First-principles data

AsIn3SSe2 (Pmn21), antimony atom occupying an arsenic lattice site, 1 out of 4 by DFT (PBEsol) -> substitution energy 0.5 eV
(11-20)-oriented delafossite AlCuO2 surface (R-3m), 10.0 Å thin film by r2SCAN+D3(BJ) -> surface energy per unit area 1.8 J/m2
Au2RhSr8 (C2/m) by PET-MAD-S 1.6 (machine-learned potential) (remark: without LO-TO splitting) -> highest optical phonon frequency at Γ 152 1/cm
F6LiPdRb (P312) by BEEF-vdW (remark: doubtful) -> hole effective mass (harmonic mean over directions) 7.056 m_e
Cs2SeS2 (Cmc21), As substituting for S, 1 in 12 by AM05 -> total magnetic moment per cell 1 Bohr magnetons, largest on-site spin moment 0.261 Bohr magnetons
FI2KSn (P21/m), 2D sheet, 1-layer by DFT-LDA -> E_vac − E_CBM 3.0 eV
AlNbZn2 (P4/mmm), neutral niobium vacancy defect, supercell size: 32 atoms, reference: pure elements by PET-OMat-S (machine-learned potential) -> E_f 1.6 eV
(11-20)-oriented GeNi3Si surface (P-6m2), 7.6 Å thin film by hybrid DFT (HSE06) (remark: doubtful: it includes the strain energy of another functional's geometry) -> surface energy per unit area 1.7 J/m2
NbVB (I4/mmm), (100) surface, 6.6 Å film by optB88-vdW (remark: doubtful: it includes the strain energy of another functional's geometry) -> surface energy per unit area 3.4 J/m2
CeHRuSi (P4/nmm), neutral cerium vacancy defect, supercell of 32 atoms by DFT (PBEsol) -> mean radial displacement of the defect's first coordination shell (positive outward) 0.224 angstrom, maximum host-atom displacement Δr_max 0.227 angstrom
ordered Zr0.5Ti1.5Ge (Fmm2) by DFT (PBEsol) (remark: doubtful: it relaxed to a cell whose proportions differ from the given one's by over 8%) -> DOS within ~0.4 eV of E_F 0.929 states/eV per atom
(001)-oriented BaSe2Zn surface (Pnma), 15.2 Å thin film by DFT (PBEsol) -> E_vac − E_CBM 3.4 eV